First-principles data

tetragonal LaY2Sc2 [P4/mbm]
functional: PBEsol
min. optical phonon freq. at Γ (imag. as negative): 42.63 cm-1

orthorhombic ScCuB [Cmcm]
functional: PET-MAD-S 1.6 (machine-learned potential)
min. optical phonon freq. at Γ (imag. as negative): 134.9 cm-1

rhombohedral Ti2SnN [R3m]
functional: PBEsol
min. optical phonon freq. at Γ (imag. as negative): 102.0 cm-1

tetragonal NiCuZnAl [P4mm]
functional: PBEsol
min. optical phonon freq. at Γ (imag. as negative): 158.1 cm-1

tetragonal Pt3Cu4 [I4/mmm]
functional: PET-OMat-S (machine-learned potential)
min. optical phonon freq. at Γ (imag. as negative): 57.67 cm-1

rhombohedral Cd4ZnS5 [R3m]
functional: Stillinger-Weber (force field)
min. optical phonon freq. at Γ (imag. as negative): 51.63 cm-1

tetragonal Co2PtNi [I4/mmm]
functional: EAM (force field)
min. optical phonon freq. at Γ (imag. as negative): 147.7 cm-1

trigonal YInSn [P3m1]
functional: MACE-MPA-0 (machine-learned potential)
min. optical phonon freq. at Γ (imag. as negative): 103.5 cm-1

tetragonal Ca3ZrPd4 [P4/mmm]
functional: PBEsol
min. optical phonon freq. at Γ (imag. as negative): 42.17 cm-1

orthorhombic Pd4Au5 [Immm]
functional: PET-OMat-S (machine-learned potential)
min. optical phonon freq. at Γ (imag. as negative): 53.39 cm-1

MoMnFeAl [F-43m]
functional: PBEsol
min. optical phonon freq. at Γ (imag. as negative): 193.1 cm-1

trigonal CuSnSb [P3m1]
functional: SevenNet-l3i5 (machine-learned potential)
min. optical phonon freq. at Γ (imag. as negative): 75.52 cm-1

monoclinic BaAgVTe3 [P2_1/m]
functional: PBEsol
min. optical phonon freq. at Γ (imag. as negative): 38.03 cm-1

tetragonal Ti4Rh5Al [P4/mmm]
functional: PBEsol
min. optical phonon freq. at Γ (imag. as negative): 51.69 cm-1

Cr2NbMoN4 [P3m1]
functional: MACE-MPA-0 (machine-learned potential)
min. optical phonon freq. at Γ (imag. as negative): 107.3 cm-1

tetragonal ScBiSe [P4/nmm]
functional: PET-OMAD-S (machine-learned potential)
min. optical phonon freq. at Γ (imag. as negative): 41.34 cm-1

tetragonal AlZrTaO6 [P4_2nm]
functional: MACE-MPA-0 (machine-learned potential)
min. optical phonon freq. at Γ (imag. as negative): 59.46 cm-1

trigonal Co2GaGe2 [P-3m1]
functional: PBEsol
min. optical phonon freq. at Γ (imag. as negative): 140.6 cm-1

tetragonal Sc4CoCu3 [P4/mmm]
functional: SevenNet-l3i5 (machine-learned potential)
min. optical phonon freq. at Γ (imag. as negative): 51.69 cm-1

orthorhombic Fe3Al2B2 [Cmmm]
functional: SevenNet-0 (machine-learned potential)
min. optical phonon freq. at Γ (imag. as negative): 128.1 cm-1

tetragonal Ti2TaCo3 [P4/mmm]
functional: EAM (force field)
remark: doubtful: it relaxed to a cell whose proportions differ from the given one's by over 8%
min. optical phonon freq. at Γ (imag. as negative): 96.40 cm-1

monoclinic Zn5S2SeTe2 [Cm]
functional: PET-MAD-S 1.6 (machine-learned potential)
min. optical phonon freq. at Γ (imag. as negative): 54.95 cm-1

tetragonal Mg4ScZn5 [P4/mmm]
functional: MACE-MPA-0 (machine-learned potential)
min. optical phonon freq. at Γ (imag. as negative): 55.69 cm-1

TaPt [P4/mmm]
functional: EAM (force field)
remark: doubtful: it relaxed to a cell whose proportions differ from the given one's by over 8%
min. optical phonon freq. at Γ (imag. as negative): 70.26 cm-1

orthorhombic Pd5Sn [Cmmm]
functional: SevenNet-0 (machine-learned potential)
min. optical phonon freq. at Γ (imag. as negative): 81.23 cm-1

Ti2FeIr [P4/mmm]
functional: r²SCAN
min. optical phonon freq. at Γ (imag. as negative): 141.8 cm-1

monoclinic Ca3HfZr2N6 [C2/m]
functional: PBEsol
min. optical phonon freq. at Γ (imag. as negative): 99.43 cm-1

tetragonal Ge3Si2C [I-4m2]
functional: LDA
min. optical phonon freq. at Γ (imag. as negative): 94.87 cm-1

rhombohedral Mn2Fe2Co [R3m]
functional: MEAM (force field)
min. optical phonon freq. at Γ (imag. as negative): 62.29 cm-1

orthorhombic YSc4Hf [Amm2]
functional: PBEsol
min. optical phonon freq. at Γ (imag. as negative): 66.78 cm-1

monoclinic V6C5 [C2/m]
functional: PBEsol
min. optical phonon freq. at Γ (imag. as negative): 245.8 cm-1

InSbO3 [R3m]
functional: PBEsol
min. optical phonon freq. at Γ (imag. as negative): 128.7 cm-1
average high-frequency dielectric constant: 4.475
n_avg (long-wavelength limit, mean over directions): 2.115
birefringence Δn (n_e − n_o): -0.077